DFT results

| Formula | Functional | Remark | Result |
|---|---|---|---|
| hydrogen in palladium with a vacancy concentration of 1000 ppm at 130 °C | VASP (PBEsol) | - | migration barrier 0.318 eV; trap's binding energy 0.182 eV; log10 of the apparent Sieverts' constant in mol/(m³ Pa^½) 3.86; log10 of the permeability in mol/(m s Pa^½) -6.948 |
| hydrogen dissolved in Cu alloyed with 10000 ppm Ti at 150 °C | VASP (PBEsol) | - | migration barrier 0.410 eV; trap's binding energy 0.100 eV |
| H in W with 8 ppm Zr at 280 °C | DFT-PBE | - | migration barrier 0.159 eV; trap's binding energy 0.268 eV |
| hydrogen dissolved in Mo alloyed with 10000 ppm Sc at 150 °C | Our DFT code (LDA) | - | migration barrier 0.117 eV; trap's binding energy 0.273 eV; log10 of the apparent D in m²/s -10.45; log10 of the apparent Sieverts' constant in mol/(m³ Pa^½) -2.83 |
| hydrogen dissolved in Rh alloyed with 1000 ppm Ir at 150 °C | VASP (PBEsol) | - | migration barrier 0.554 eV; trap's binding energy -0.00733 eV; log10 of the apparent D in m²/s -12.91; log10 of the apparent Sieverts' constant in mol/(m³ Pa^½) -1.33 |
| deuterium in iridium containing 10 ppm titanium at 500 °C and +1.2 GPa | DFT-PBE | positive pressure is hydrostatic tension | migration barrier 0.405 eV; trap's binding energy 0.149 eV |